{"formula": "OH-terminated α-cristobalite SiO2(101), 4.9 single SiOH/nm²", "case": "reaction O-Ru(EtCp)* + H2 → O-RuH* + EtCpH (co-reactant's ligand exchange; following O-H* + Ru(EtCp)(dmpd) → O-Ru(EtCp)* + Hdmpd; the grafted Ru is bonded to one O and one OH of the surface; dmpd = 2,4-dimethylpentadienyl), A = 1.63 nm² per surface cell", "xc": "r2SCAN+rVV10", "remark": "the reference surface relaxed to a lower form", "length of the newly formed Ru-H bond in the product [Å]": 1.57}